First-principles data

At the DD-r2SCANH with spin-orbit coupling level, tetragonal thallium indium diselenide shows a bandgap difference (lowest direct − fundamental, DD-r2SCANH) of 0.00 eV.
At the DD-r2SCANH with spin-orbit coupling level, TlLuS2 (R-3m) shows a bandgap difference (lowest direct − fundamental, DD-r2SCANH) of 1.54 eV.
At the DD-r2SCANH with spin-orbit coupling level, ilmenite CdTiO3 (R-3) shows a bandgap difference (lowest direct − fundamental, DD-r2SCANH) of 0.10 eV.
At the DD-r2SCANH with spin-orbit coupling level, ScSe2 (C2/m) shows a bandgap difference (lowest direct − fundamental, DD-r2SCANH) of 0.73 eV.
According to DD-r2SCANH with spin-orbit coupling, LiMgAlSe3 (Cm) has a bandgap difference (lowest direct − fundamental, DD-r2SCANH) of 0.05 eV.
At the DD-r2SCANH with spin-orbit coupling level, ordered Mg0.2Zn0.8O (P3m1) shows a bandgap difference (lowest direct − fundamental, DD-r2SCANH) of 0.00 eV.
At the DD-r2SCANH with spin-orbit coupling level, SrAl4O7 (C2/c) shows a bandgap difference (lowest direct − fundamental, DD-r2SCANH) of 0.00 eV.
According to DD-r2SCANH with spin-orbit coupling, AgHg2GaS4 (I-42m) has a bandgap difference (lowest direct − fundamental, DD-r2SCANH) of 0.01 eV.
According to DD-r2SCANH with spin-orbit coupling, CuZn2GaTe4 (I-42m) has a bandgap difference (lowest direct − fundamental, DD-r2SCANH) of 0.03 eV.
According to DD-r2SCANH, CaF2 (Pnma) has a bandgap difference (lowest direct − fundamental, DD-r2SCANH) of 0.00 eV.
According to DD-r2SCANH with spin-orbit coupling, Ca2BiO2(PO4) (Cmc2_1) has a bandgap difference (lowest direct − fundamental, DD-r2SCANH) of 0.00 eV.
According to DD-r2SCANH with spin-orbit coupling, Sr3Pb2MgO8 (Pm) has a bandgap difference (lowest direct − fundamental, DD-r2SCANH) of 0.15 eV.
According to DD-r2SCANH, CsNdTe2 (R-3m) (remark: 4f levels left out) has a bandgap difference (lowest direct − fundamental, DD-r2SCANH) of 0.74 eV.
According to DD-r2SCANH, CaMgS2 (R-3m) has a bandgap difference (lowest direct − fundamental, DD-r2SCANH) of 1.07 eV.
According to DD-r2SCANH, S2O5F2 (P-42_1c) has a bandgap difference (lowest direct − fundamental, DD-r2SCANH) of 0.00 eV.
At the DD-r2SCANH level, zuktamrurite (iron diphosphide) shows a bandgap difference (lowest direct − fundamental, DD-r2SCANH) of 0.24 eV.
According to DD-r2SCANH with spin-orbit coupling, SnS2 (Fd-3m) has a bandgap difference (lowest direct − fundamental, DD-r2SCANH) of 0.10 eV.
According to DD-r2SCANH with spin-orbit coupling, wurtzite indium(III) phosphide (P6_3mc) has a bandgap difference (lowest direct − fundamental, DD-r2SCANH) of 0.00 eV.
At the DD-r2SCANH with spin-orbit coupling level, ordered PbHf0.5Ti0.5O3 (I4mm) shows a bandgap difference (lowest direct − fundamental, DD-r2SCANH) of 0.47 eV.
According to DD-r2SCANH with spin-orbit coupling, K2Pt(CN)4 (potassium tetracyanoplatinate) (Pccn) has a bandgap difference (lowest direct − fundamental, DD-r2SCANH) of 0.03 eV.
According to DD-r2SCANH with spin-orbit coupling, AgCu2PS4 (Pmn2_1) has a bandgap difference (lowest direct − fundamental, DD-r2SCANH) of 0.15 eV.
According to DD-r2SCANH with spin-orbit coupling, BaAl2O(BO3)2 (R32) has a bandgap difference (lowest direct − fundamental, DD-r2SCANH) of 0.03 eV.
According to DD-r2SCANH with spin-orbit coupling, wolframite InTaO4 (P2/c) has a bandgap difference (lowest direct − fundamental, DD-r2SCANH) of 0.18 eV.
According to DD-r2SCANH with spin-orbit coupling, Zn3Al2Te6 (C2) has a bandgap difference (lowest direct − fundamental, DD-r2SCANH) of 0.07 eV.